Q: What does HSE06 give for a sulfur–nitrogen defect pair (S_O–N_O) in wurtzite ZnO (#186) (charge +2, spin 1/2, about C1 symmetry, nucleus: S with 1 N at 1.67 Å and 3 Zn at 2.33 to 2.38 Å, part of the defect, 1.67 Å from the atom with the most spin) (remark: the isotropic part lacks core polarization)?
A: The A_iso(³³S) is 6.54 MHz and the anisotropic ³³S hyperfine parameter b (A∥ = a + 2b) is 36.6 MHz.